Simulation summary

Compound	Space group	System	Theory	Remark	me* [m₀]
GaAl3P2Sb2	P-4m2	under biaxial strain of +2% in the (001) plane	PBE	-	0.14
InGa2Al5N8	P-42m	-0.5% biaxial strain in the (001) plane	PBE	-	0.24
Ga2SeS	-	sheet	WC	-	0.19
MgSnV2O8	Amm2	-	PBEsol	doubtful	1.37
Rb4PF	P-6m2	-	RPBE	-	0.23
Cs2TeSe2	Cmc21	uniaxial [010] strain of -0.8%	GLLB-SC	-	0.50
Sr2ZrHfO6	Amm2	-	PBE	-	0.59
thortveitite-type zinc pyrovanadate	-	lattice parameters set to Zn2As2O7 values	PBEsol	doubtful	1.82
SBr	Aea2	-	rev-vdW-DF2	-	2.69
SrCa3Zn2N4	Amm2	under biaxial strain of +0.75% in the (001) plane	r²SCAN	-	1.30
Li2SbNbO6	R-3	-	PW91	-	0.70
ScTlS2	P63/mmc	+1.8% shear, axes [0001] and [1-100]	r²SCAN	doubtful	1.40